Calculated properties

HfGeO4 [I41/amd] was studied in DFT-r2SCAN, where its mass density equals 7.515 g/cc, its mean nearest-neighbour (NN) spacing equals 1.804 Å, its a equals 6.671 Å, its cell parameter along the c axis equals 6.258 Å and its average Ge-site bond length (4 nearest neighbors) equals 1.742 Å.
A15 Cr₃Ge (-2% (001) biaxial strain) was studied in DFT-r2SCAN, where its mass density equals 8.312 g/cc, its mean nearest-neighbour (NN) spacing equals 2.306 Å, its shortest bond length from Cr to its first coordination sphere equals 2.215 Å, its d_max from Cr to its first coordination shell equals 2.793 Å and its strain perpendicular to the (001) plane equals 1.195 %. In the lab, unstrained Cr3Ge (cubic, Pm-3n) shows a density of 7.68 g/cm³ (theoretical).
Nb₄B₂SnSb [P6̄m2, No. 187] was studied in DFT-r2SCAN, where its mass density equals 7.975 g/cc, its mean nearest-neighbour (NN) spacing equals 2.436 Å, its a equals 3.378 Å, its cell parameter along the c axis equals 13.35 Å and its average Sb-site bond length (6 nearest neighbors) equals 2.856 Å.
InGa₂AsP₂ [I4̄m2, No. 119] was studied in DFT-r2SCAN, where its mass density equals 4.742 g/cc, its mean nearest-neighbour (NN) spacing equals 2.424 Å, its a equals 4.002 Å, its cell parameter along the c axis equals 17.10 Å and its average P-site bond length (4 nearest neighbors) equals 2.461 Å.
Within DFT-r2SCAN, Mg₂Cd₂S₃Se [Cm, No. 8] is found to have a mass density of 3.744 g/cc, a mean nearest-neighbour (NN) spacing of 2.489 Å, an a of 15.18 Å, a lattice constant b of 4.147 Å, a cell parameter along the c axis of 7.147 Å and a β (conventional cell) of 117.8 deg.
MgY2ZrN4 [I-42m] was studied in DFT-r2SCAN, where its mass density equals 4.446 g/cc, its mean nearest-neighbour (NN) spacing equals 2.144 Å, its a equals 5.098 Å, its cell parameter along the c axis equals 10.04 Å and its average Y-site bond length (4 nearest neighbors) equals 2.255 Å.
Li₂YAlSeS₃ [Pm, No. 6] was studied in DFT-r2SCAN, where its mass density equals 3.336 g/cc, its mean nearest-neighbour (NN) spacing equals 2.549 Å, its a equals 6.570 Å, its lattice constant b equals 3.748 Å, its cell parameter along the c axis equals 6.587 Å and its β (conventional cell) equals 110.6 deg.
Within DFT-r2SCAN, MgZn₃S₂Se₂ [P3m1, No. 156] is found to have a mass density of 4.185 g/cc, a mean nearest-neighbour (NN) spacing of 2.389 Å, an a of 3.955 Å, a cell parameter along the c axis of 12.96 Å and an average Mg-site bond length (4 nearest neighbors) of 2.466 Å.
Ba₂CoIn [R3m, No. 160] was studied in DFT-r2SCAN, where its mass density equals 4.632 g/cc, its mean nearest-neighbour (NN) spacing equals 3.035 Å, its a equals 4.556 Å, its cell parameter along the c axis equals 26.83 Å and its average In-site bond length (3 nearest neighbors) equals 2.630 Å.
Ir2Ru [Immm] was studied in DFT-r2SCAN, where its mass density equals 19.25 g/cc, its mean nearest-neighbour (NN) spacing equals 2.686 Å, its a equals 2.701 Å, its lattice constant b equals 3.823 Å, its cell parameter along the c axis equals 8.112 Å and its average Ru-site bond length (12 nearest neighbors) equals 2.701 Å.
Within DFT-r2SCAN, Ag₂CdGeS₂Se₂ [Fmm2, No. 42] is found to have a mass density of 5.242 g/cc, a mean nearest-neighbour (NN) spacing of 2.392 Å, an a of 8.023 Å, a lattice constant b of 8.248 Å, a cell parameter along the c axis of 11.93 Å and an average Cd-site bond length (4 nearest neighbors) of 2.628 Å.
Within DFT-r2SCAN, Zr2AgIn [P4/mmm] is found to have a mass density of 8.075 g/cc, a mean nearest-neighbour (NN) spacing of 3.034 Å, an a of 3.148 Å, a cell parameter along the c axis of 8.406 Å and an average In-site bond length (12 nearest neighbors) of 3.128 Å.
Within DFT-r2SCAN, GaAl₅Sb₆ [P4̄m2, No. 115] is found to have a mass density of 4.395 g/cc, a mean nearest-neighbour (NN) spacing of 2.673 Å, an a of 4.370 Å, a cell parameter along the c axis of 18.50 Å and an average Sb-site bond length (4 nearest neighbors) of 2.674 Å.
Within DFT-r2SCAN, Cu₂Al [Fm3̄m, No. 225] is found to have a mass density of 5.732 g/cc, a mean nearest-neighbour (NN) spacing of 2.438 Å, an a of 5.631 Å and an average Cu-site bond length (4 nearest neighbors) of 2.438 Å.
ZrVCo [Imma, No. 74] was studied in DFT-r2SCAN, where its mass density equals 7.471 g/cc, its mean nearest-neighbour (NN) spacing equals 2.617 Å, its a equals 4.882 Å, its lattice constant b equals 5.194 Å, its cell parameter along the c axis equals 7.051 Å and its average distance from V to its 15 nearest neighbors equals 3.036 Å.
Within DFT-r2SCAN, ordered Ba₀.₅Sr₀.₅Te [R3m, No. 160] is found to have a mass density of 4.873 g/cc, a mean nearest-neighbour (NN) spacing of 3.404 Å, an a of 4.766 Å, a cell parameter along the c axis of 24.95 Å and a shortest Sr nearest-neighbor distance of 3.360 Å.
NbCd₃ [Pm3̄m, No. 221] was studied in DFT-r2SCAN, where its mass density equals 9.166 g/cc, its mean nearest-neighbour (NN) spacing equals 3.020 Å, its a equals 4.271 Å and its average Cd-site bond length (12 nearest neighbors) equals 3.020 Å. Experimentally, NbCd3 (Pm-3m) has a = 4.215 Å (ordered Cu3Au type).
Within DFT-r2SCAN, Ti₄ZrV₃C₄ [R3m, No. 160] is found to have a mass density of 5.208 g/cc, a mean nearest-neighbour (NN) spacing of 2.060 Å, an a of 6.036 Å, a cell parameter along the c axis of 14.66 Å and an average Zr-site bond length (3 nearest neighbors) of 2.292 Å.
Within DFT-HSE06, NaScCuAgCl6 [R3] is found to have a mass density of 3.142 g/cc, a mean nearest-neighbour (NN) spacing of 2.440 Å, an a of 6.697 Å, a cell parameter along the c axis of 18.45 Å, an average distance from Ag to its 6 nearest neighbors of 2.836 Å and an average distance from Cu to its 6 nearest neighbors of 2.936 Å.
Within DFT-HSE06, KScIn₂I₅Cl [P1, No. 1] is found to have a mass density of 3.757 g/cc, a mean nearest-neighbour (NN) spacing of 2.933 Å, an a of 8.241 Å, a lattice constant b of 8.534 Å, a cell parameter along the c axis of 8.328 Å and an average Sc-site bond length (first coordination sphere) of 2.429 Å.
Within DFT-r2SCAN, Mg2YFe2 [I4/mmm] is found to have a mass density of 4.177 g/cc, a mean nearest-neighbour (NN) spacing of 2.577 Å, an a of 4.143 Å, a cell parameter along the c axis of 11.54 Å and an average Fe-site bond length (5 nearest neighbors) of 2.633 Å.
Within DFT-PBEsol, YNiGa₂Al₄ [P4/mmm, No. 123] is found to have a mass density of 4.830 g/cc, a mean nearest-neighbour (NN) spacing of 2.504 Å, an a of 4.072 Å, a cell parameter along the c axis of 8.188 Å and an average Ni-site bond length (8 nearest neighbors) of 2.435 Å.
Within DFT-r2SCAN, NbV₂N [C2/m, No. 12] is found to have a mass density of 6.986 g/cc, a mean nearest-neighbour (NN) spacing of 2.014 Å, an a of 7.961 Å, a lattice constant b of 4.436 Å, a cell parameter along the c axis of 2.830 Å and a β (conventional cell) of 96.60 deg.
Within r2SCAN+rVV10, Hf₂ZrSnSe₈ [C2/m, No. 12] is found to have a mass density of 6.436 g/cc, a mean nearest-neighbour (NN) spacing of 2.681 Å, an a of 12.41 Å, a lattice constant b of 7.581 Å, a cell parameter along the c axis of 9.037 Å and a β (conventional cell) of 133.3 deg.
Within DFT-r2SCAN, CoAu₅ [Cmmm, No. 65] (remark: not the ground state) is found to have a mass density of 17.24 g/cc, a mean nearest-neighbour (NN) spacing of 2.802 Å, an a of 3.871 Å, a lattice constant b of 12.51 Å, a cell parameter along the c axis of 4.152 Å and an average Co-site bond length (12 nearest neighbors) of 2.847 Å.
AgGa₂Ge₅ [Fmmm, No. 69] was studied in DFT-PBEsol, where its mass density equals 6.996 g/cc, its mean nearest-neighbour (NN) spacing equals 2.869 Å, its a equals 8.040 Å, its cell parameter along the c axis equals 8.804 Å and its average Ge-site bond length (12 nearest neighbors) equals 2.952 Å.
SrCa₃Ni₄C₄ [I4̄2m, No. 121] was studied in DFT-r2SCAN, where its mass density equals 4.177 g/cc, its mean nearest-neighbour (NN) spacing equals 2.063 Å, its a equals 5.078 Å, its cell parameter along the c axis equals 15.13 Å, its average distance from Ca to its 4 nearest neighbors equals 2.584 Å and its average distance from Sr to its 4 nearest neighbors equals 2.679 Å.
SiSe₂ [P4₁2₁2, No. 92] was studied in DFT-r2SCAN, where its mass density equals 4.686 g/cc, its mean nearest-neighbour (NN) spacing equals 2.378 Å, its a equals 6.133 Å, its cell parameter along the c axis equals 7.011 Å and its average Si-site bond length (4 nearest neighbors) equals 2.383 Å. As measured, SiSe2 (phase not stated) has a density of 3.665 g/cm³.
MgZn4Se5 [R3m] was studied in DFT-r2SCAN, where its mass density equals 4.828 g/cc, its mean nearest-neighbour (NN) spacing equals 2.461 Å, its a equals 4.041 Å, its cell parameter along the c axis equals 49.65 Å and its average Zn-site bond length (4 nearest neighbors) equals 2.464 Å.
VNi₂Al₂Ga [I4/mmm, No. 139] was studied in DFT-r2SCAN, where its mass density equals 6.476 g/cc, its mean nearest-neighbour (NN) spacing equals 2.508 Å, its a equals 3.884 Å, its cell parameter along the c axis equals 19.86 Å, its average distance from Al to its 13 nearest neighbors equals 2.640 Å and its average distance from Ga to its 13 nearest neighbors equals 2.682 Å.
ordered Ta₀.₅Nb₂.₅In [I4/mmm, No. 139] was studied in DFT-r2SCAN, where its mass density equals 9.647 g/cc, its mean nearest-neighbour (NN) spacing equals 2.873 Å, its a equals 4.855 Å, its cell parameter along the c axis equals 12.78 Å and its average Ta-site bond length (8 nearest neighbors) equals 2.838 Å.
Within DFT-r2SCAN, VW [Fd3̄m, No. 227] (2:2 superlattice) is found to have a mass density of 13.37 g/cc, a mean nearest-neighbour (NN) spacing of 2.665 Å, an a of 6.156 Å, an average distance from W to its 8 nearest neighbors of 2.665 Å and an average distance from V to its 8 nearest neighbors of 2.665 Å.